Formula  Space group  Method  Result
HfTiSi₂O₈  I4̄m2  LAK  calculated smallest direct gap 3.055 eV
yttrium tantalate  Cmmm  WC  hole mass (harmonic mean over directions) 2.279 m_e
Nb₂Al₃C₄  P6₃/mmc  r2SCAN  energy of formation -0.4 eV per atom
ordered Zn₀.₇₅Cd₀.₂₅Te  P4̄3m  AM05  calculated band gap 1.0 eV